Computed values

Within SOGGA, magnesium-site manganese (MnMg) (14-fold site) in Mg₄Au₅Cu (P4/mmm, No. 123) (dopant: Mn, 12.5%) is found to have a N(E) within ~0.4 eV of EF of 0.309 states/eV per atom, a degree of spin polarisation around EF of -11.03 %, a total spin moment per cell of 4.128 μ_B and a maximum spin magnetic moment on a single atom of 3.890 μ_B. A neutral palladium-site vacancy (VPd) (6-fold site) in LaPd₄B (P6/mmm, No. 191) (calculated in a cell of 36 atoms) was studied in r²SCAN, where its N(E) within ~0.4 eV of EF equals 0.385 states/eV per atom. Within SOGGA11, tin-site bismuth (BiSn) in SnTe₃ (P4/mmm, No. 123) (site fraction 1/8) is found to have a N(E) within ~0.4 eV of EF of 0.481 states/eV per atom. NbMnFeAl (F-43m) was studied in r²SCAN, where its N(E) within ~0.4 eV of EF equals 0.546 states/eV per atom, its degree of spin polarisation around EF equals -17.98 % and its maximum spin magnetic moment on a single atom equals 3.488 μ_B. Within GGA-PBEsol, Ru2CuAl (P4/mmm) is found to have a N(E) within ~0.4 eV of EF of 0.888 states/eV per atom. Within mBEEF, Hf₂TlC MAX phase is found to have a N(E) within ~0.4 eV of EF of 0.260 states/eV per atom. TiMo₂TaSi₄ (Pmm2, No. 25) was studied in GGA-PBEsol, where its N(E) within ~0.4 eV of EF equals 0.480 states/eV per atom. Within r2SCAN+SOC, Sb substituting for As in BaTaRuAs2 (I-4m2) (1 in 10) is found to have a N(E) within ~0.4 eV of EF of 0.486 states/eV per atom. Within r²SCAN, AgCu₂AuSn₂ (Cmcm, No. 63) is found to have a N(E) within ~0.4 eV of EF of 0.304 states/eV per atom. Within HSE, carbon-site nitrogen (NC) in Ti₂CO (I4₁/amd, No. 141) (site fraction 1/8) is found to have a N(E) within ~0.4 eV of EF of 0.273 states/eV per atom. Within r²SCAN, Ca₂ZnNAs (P4/mmm, No. 123) is found to have a N(E) within ~0.4 eV of EF of 0.092 states/eV per atom. SrCaIrGaO6 (Cm) was studied in rMS-RPBEl, where its N(E) within ~0.4 eV of EF equals 0.386 states/eV per atom, its degree of spin polarisation around EF equals -50.82 % and its maximum spin magnetic moment on a single atom equals 1.069 μ_B.